amorphous InGaZnO4 (cooled at 270 K/ps), O atom (neighbours Ga at 1.86 Å (which has 4 O), Ga at 1.88 Å (5 O), In at 2.22 Å (6 O)), defect-free, quenched sample 7, 1 eV broadening, energy scale calibrated to ZnO's measured peak
functional: r2SCAN with a full core hole
remark: such values missed their lab check; a learned potential made the glass
O K-edge XANES onset energy at σ = 0.25 Mb: 532.49 eV
O K-edge XAS intensity-weighted average energy (IWAE, 528–548 eV): 538.54 eV
oxygen K-edge absorption peak energy (1st of 3 peaks): 534.5 eV
O K-edge absorption peak energy (2nd of 3 peaks): 539.3 eV
energy position of peak 3 of 3 in the O K-edge absorption spectrum: 546.1 eV

amorphous oxide of In and Zn in the atomic ratio 5:1, O atom (neighbours In at 2.08 Å (which has 6 O), In at 2.22 Å (6 O), Zn at 2.25 Å (5 O), In at 2.27 Å (6 O)), quenched, defect-free, sample ID 2, 1 eV broadening applied, energy calibrant: measured ZnO peak
functional: LAK with a full core hole on r2SCAN geometries
remark: such values missed their lab check; a learned potential made the glass
O K-edge XANES onset energy at σ = 0.25 Mb: 531.02 eV
O K-edge XAS intensity-weighted average energy (IWAE, 528–548 eV): 538.29 eV
oxygen K-edge absorption peak energy (1st of 5 peaks): 532.8 eV
O K-edge absorption peak energy (2nd of 5 peaks): 535.6 eV
energy position of peak 3 of 5 in the O K-edge absorption spectrum: 537.9 eV
photon energy of the 4th of 5 absorption maxima at the oxygen K edge: 540.5 eV

amorphous oxide of Ga and Zn in the atomic ratio 2:1, O atom (neighbours Ga at 1.81 Å (which has 4 O), Ga at 1.85 Å (4 O), Zn at 1.93 Å (4 O)), quenched, defect-free, sample ID 1, 1 eV broadening applied, energy calibrant: measured ZnO peak
functional: r2SCAN with a full core hole
remark: such values missed their lab check; a learned potential made the glass
O K-edge XANES onset energy at σ = 0.25 Mb: 533.21 eV
O K-edge XAS intensity-weighted average energy (IWAE, 528–548 eV): 539.00 eV
oxygen K-edge absorption peak energy (1st of 3 peaks): 536.7 eV
O K-edge absorption peak energy (2nd of 3 peaks): 541.9 eV
energy position of peak 3 of 3 in the O K-edge absorption spectrum: 546.0 eV

amorphous phase of In-Ga-Zn-O with 2:3:1 cation stoichiometry, O atom (neighbours Ga at 1.84 Å (which has 4 O), Ga at 1.84 Å (5 O), In at 2.21 Å (6 O)), quenched, defect-free, sample ID 2, 1 eV broadening applied, energy calibrant: measured ZnO peak
functional: r2SCAN with half a core hole
remark: such values missed their lab check; a learned potential made the glass
O K-edge XANES onset energy at σ = 0.25 Mb: 532.25 eV
O K-edge XAS intensity-weighted average energy (IWAE, 528–548 eV): 539.15 eV
oxygen K-edge absorption peak energy (1st of 3 peaks): 533.9 eV
O K-edge absorption peak energy (2nd of 3 peaks): 538.1 eV
energy position of peak 3 of 3 in the O K-edge absorption spectrum: 540.8 eV

amorphous oxide of In and Ga in the atomic ratio 1:2, O atom (neighbours Ga at 1.87 Å (which has 4 O), Ga at 1.88 Å (4 O), Ga at 1.91 Å (4 O)), quenched, defect-free, sample ID 5, 1 eV broadening applied, energy calibrant: measured ZnO peak
functional: r2SCAN with half a core hole
remark: such values missed their lab check; a learned potential made the glass
O K-edge XANES onset energy at σ = 0.25 Mb: 533.32 eV
O K-edge XAS intensity-weighted average energy (IWAE, 528–548 eV): 539.14 eV
oxygen K-edge absorption peak energy (1st of 3 peaks): 535.4 eV
O K-edge absorption peak energy (2nd of 3 peaks): 537.8 eV
energy position of peak 3 of 3 in the O K-edge absorption spectrum: 539.0 eV

amorphous oxide of In and Ga in the atomic ratio 1:5, O atom (neighbours Ga at 1.85 Å (which has 4 O), Ga at 1.91 Å (4 O), Ga at 1.96 Å (4 O); 2.23 Å from the defect) at an O vacancy (charge +2; the missing O was bonded to 3 Ga; nearest metals Ga at 1.8 Å, Ga at 2.3 Å, Ga at 2.4 Å, Ga at 2.5 Å and In at 3.5 Å), convolved with a 1 eV broadening function, energies calibrated on the observed peak of ZnO
functional: r2SCAN with a full core hole
remark: such values missed their lab check; a learned potential made the glass
O K-edge XANES onset energy at σ = 0.25 Mb: 532.98 eV
O K-edge XAS intensity-weighted average energy (IWAE, 528–548 eV): 538.58 eV
oxygen K-edge absorption peak energy (1st of 2 peaks): 534.4 eV
O K-edge absorption peak energy (2nd of 2 peaks): 539.9 eV

amorphous phase of In-Ga-Zn-O with 1:4:1 cation stoichiometry, O atom (neighbours Ga at 1.91 Å (which has 5 O), In at 2.13 Å (5 O), In at 2.16 Å (6 O)), quenched, defect-free, sample ID 4, 1 eV broadening applied, energy calibrant: measured ZnO peak
functional: r2SCAN with a full core hole
remark: such values missed their lab check; a learned potential made the glass
O K-edge XANES onset energy at σ = 0.25 Mb: 531.32 eV
O K-edge XAS intensity-weighted average energy (IWAE, 528–548 eV): 538.76 eV
oxygen K-edge absorption peak energy (1st of 2 peaks): 532.8 eV
O K-edge absorption peak energy (2nd of 2 peaks): 539.9 eV

amorphous phase of In-Ga-Zn-O with 1:1:2 cation stoichiometry, O atom (of a hydroxyl; neighbours Ga at 1.85 Å (which has 4 O), In at 2.16 Å (5 O); H at 0.990 Å; 0.99 Å from the defect) at interstitial H (charge +1; as a hydroxyl; nearest metals Ga at 2.4 Å, Ga at 2.6 Å, In at 2.8 Å, Zn at 3.1 Å and In at 3.3 Å), convolved with a 1 eV broadening function, energies calibrated on the observed peak of ZnO
functional: r2SCAN with half a core hole
remark: such values missed their lab check; a learned potential made the glass
O K-edge XANES onset energy at σ = 0.25 Mb: 533.82 eV
O K-edge XAS intensity-weighted average energy (IWAE, 528–548 eV): 540.23 eV
oxygen K-edge absorption peak energy (1st of 3 peaks): 535.9 eV
O K-edge absorption peak energy (2nd of 3 peaks): 539.7 eV
energy position of peak 3 of 3 in the O K-edge absorption spectrum: 541.2 eV

amorphous oxide of In and Ga in the atomic ratio 2:1, O atom (of a hydroxyl; neighbours In at 2.19 Å (which has 6 O), In at 2.23 Å (6 O), In at 2.40 Å (5 O); H at 0.980 Å; 0.98 Å from the defect) at interstitial H (charge +1; as a hydroxyl; nearest metals In at 2.6 Å, In at 2.6 Å, In at 2.9 Å, In at 3.2 Å and Ga at 3.4 Å), convolved with a 1 eV broadening function, energies calibrated on the observed peak of ZnO
functional: r2SCAN with a full core hole
remark: such values missed their lab check; a learned potential made the glass
O K-edge XANES onset energy at σ = 0.25 Mb: 533.66 eV
O K-edge XAS intensity-weighted average energy (IWAE, 528–548 eV): 539.02 eV
oxygen K-edge absorption peak energy (1st of 2 peaks): 536.2 eV
O K-edge absorption peak energy (2nd of 2 peaks): 538.3 eV

amorphous oxide of Ga and Zn in the atomic ratio 1:5, O atom (neighbours Ga at 1.82 Å (which has 4 O), Zn at 1.99 Å (4 O), Zn at 2.07 Å (4 O), Zn at 2.10 Å (4 O)), quenched, defect-free, sample ID 5, 1 eV broadening applied, energy calibrant: measured ZnO peak
functional: r2SCAN with a full core hole
remark: such values missed their lab check; a learned potential made the glass
O K-edge XANES onset energy at σ = 0.25 Mb: 532.43 eV
O K-edge XAS intensity-weighted average energy (IWAE, 528–548 eV): 538.70 eV
oxygen K-edge absorption peak energy (1st of 3 peaks): 534.9 eV
O K-edge absorption peak energy (2nd of 3 peaks): 538.1 eV
energy position of peak 3 of 3 in the O K-edge absorption spectrum: 544.0 eV

amorphous oxide of In and Zn in the atomic ratio 2:1, O atom (neighbours Zn at 1.93 Å (which has 4 O), Zn at 2.07 Å (3 O), In at 2.16 Å (6 O), In at 2.41 Å (6 O); 3.54 Å from the defect) at an O vacancy (charge 0; the missing O was bonded to 1 In and 2 Zn; nearest metals Zn at 1.7 Å, In at 1.8 Å, Zn at 2.4 Å, In at 3.5 Å and In at 3.5 Å), convolved with a 1 eV broadening function, energies calibrated on the observed peak of ZnO
functional: LAK with a full core hole on r2SCAN geometries
remark: such values missed their lab check; a learned potential made the glass; includes a lasting rearrangement of the glass
O K-edge XANES onset energy at σ = 0.25 Mb: 531.41 eV
O K-edge XAS intensity-weighted average energy (IWAE, 528–548 eV): 538.38 eV
oxygen K-edge absorption peak energy (1st of 5 peaks): 533.2 eV
O K-edge absorption peak energy (2nd of 5 peaks): 538.0 eV
energy position of peak 3 of 5 in the O K-edge absorption spectrum: 539.6 eV
photon energy of the 4th of 5 absorption maxima at the oxygen K edge: 541.7 eV

amorphous oxide of In and Zn in the atomic ratio 1:5, mean spectrum of 8 random O atoms, quenched, defect-free, sample ID 1, 1 eV broadening applied, energy calibrant: measured ZnO peak
functional: LAK with a full core hole on r2SCAN geometries
remark: such values missed their lab check; a learned potential made the glass
O K-edge XANES onset energy at σ = 0.25 Mb: 531.83 eV
O K-edge XAS intensity-weighted average energy (IWAE, 528–548 eV): 538.47 eV
position of the only O K-edge absorption peak: 534.7 eV